Q: What does TPSS give for a neutral N interstitial in V2AlC MAX phase (P63/mmc) (32-atom cell)?
A: The DOS within ~0.4 eV of EF is 0.546 states/eV per atom.

Q: What does r2SCAN give for Mg₅Rh₄Ga₂ (P-1)?
A: The lattice parameter a is 3.005 Å, the unit cell dimension b is 7.940 Å and the unit cell dimension c is 8.467 Å.

Q: What does r2SCAN+SOC give for La₃N₂S (P-3m1)?
A: The DOS within ~0.2 eV of EF is 0.238 states/eV per atom.

Q: What does r2SCAN+D3(BJ)-ATM give for a germanium-for-aluminum substitution (GeAl) in AgCd₂AlS₄ (I-42m) (substitution level 1/4)?
A: The substitution energy is 3.36 eV.

Q: What does HSE06 give for the (11-20) RbLaS₂ surface (R-3m) (t_film = 4.3 Å)?
A: The theoretical minimum vertical band gap is 3.785 eV.

Q: What does r2SCAN+rVV10 give for ordered AlP₀.₅As₀.₂₅Sb₀.₂₅ (P3m1)?
A: The directionally averaged hole effective mass (harmonic mean) is 0.290 m_e.

Task: estimate the PBEsol+D3(BJ) result for a neutral aluminum-site vacancy (VAl) in Al₂TeSe₄ (I4/m) (periodic cell with 28 atoms) (remark: doubtful).
Answer: theoretical widest gap in the density of states around EF 0.877 eV

Q: What does PBEsol give for W₄NbMoGe₄Si₈ (Amm2)?
A: The E_form is -0.35 eV/atom.

Task: estimate the PET-OMat-S (machine-learned potential) result for Ti2Ru4PtAl3 (R3m).
Answer: lowest optical phonon frequency at Γ (imaginary shown as negative) 109.5 cm^-1

Q: What does r2SCAN give for the (110) surface of InGaAs2 (I-42d) (12.5 Å film)?
A: The surface energy γ is 0.64 J m-2.

Task: estimate the TASK result for the (1 1 0) Hf₃TaRh₂ surface (P4/mmm) (t_film = 9.2 Å).
Answer: DOS within ~0.2 eV of EF 0.509 states/eV per atom

Task: estimate the PBEsol result for a neutral palladium-on-zirconium antisite (PdZr) in ZrPdSb (Pnma) (24 atoms per supercell, pure elements as reference).
Answer: ΔEf 1.34 eV

Task: estimate the rSCAN result for AgSbH₄F₂ (I4/mmm) (remark: doubtful: it includes the strain energy of another functional's geometry).
Answer: ΔH_mix relative to AgSbF₆ (Fm-3m) and AgSbH₆ (Fm-3m) 4.160 meV atom⁻¹

Q: What does optB88-vdW give for a film, in (001) orientation, of LaRuIn₄ (approximately 15 Å thick, indexed in the ordered unit cell, with Al on the outermost In sites)?
A: The workfunction is 3.40 eV.

Task: estimate the PBEsol result for a neutral Sn-on-As antisite in Ba2GaSnAs (P-1) (30-atom cell) (remark: doubtful: the moment doesn't fit the electron count, so bands are partly filled on this k-mesh).
Answer: net spin magnetization integrated over the cell 0.833 μB and maximum spin magnetic moment on a single atom 0.125 μB

Q: What does r2SCAN+SOC give for a bismuth-for-antimony substitution (BiSb) in Hf₂Sb (I4/mmm) (substitution level 1/16)?
A: The DOS within ~0.4 eV of EF is 0.663 states/eV per atom.

Q: What does PBEsol+DMFT give for VSe (Cmcm)?
A: The long-time d-shell moment in the paramagnet (maximum over sites) is 2.898 μB and the max. d-shell μ_inst is 3.047 μB.

Q: What does MACE-MPA-0 (machine-learned potential) give for Ca₂ZnNSb (P2₁/m)?
A: The E_form is -0.80 eV/atom.

Task: estimate the HSE06 result for a neutral manganese-site vacancy (VMn) in RbMnP (P4/nmm) (periodic cell with 24 atoms) (remark: doubtful: the result may owe much to the strain of another method's geometry).
Answer: net spin magnetization integrated over the cell 18.43 μB and maximum spin magnetic moment on a single atom 3.323 μB

Q: What does MACE-MPA-0 (machine-learned potential) give for CsKNa2TeSe (Pm)?
A: The compression modulus is 17 GPa.

Q: What does PET-OMat-S (machine-learned potential) give for a zirconium-for-aluminum substitution (ZrAl) in Al₂O₃ (Pbcn) (substitution level 1/16) (remark: doubtful: the cell isn't fully relaxed)?
A: The substitution energy is 0.97 eV.

Task: estimate the HSE06 result for a neutral Y vacancy (site 2 of 2) in Y8Si5As (I-4) (28-atom cell, from the pure elements) (remark: doubtful: it includes the strain energy of another functional's geometry).
Answer: ΔEf 2.96 eV

Task: estimate the r2SCAN result for a ruthenium-for-titanium substitution (RuTi) in tetragonal SrTiO₃ (substitution level 1/8).
Answer: net spin magnetization integrated over the cell 2 μB and maximum spin magnetic moment on a single atom 1.253 μB

Q: What does r2SCAN+SOC give for a neutral calcium-site vacancy (VCa) in Ba₂CaAu (P4/mmm) (32 atoms per supercell, pure elements as reference) (remark: doubtful: it includes the strain energy of another functional's geometry)?
A: The ΔEf is 0.85 eV.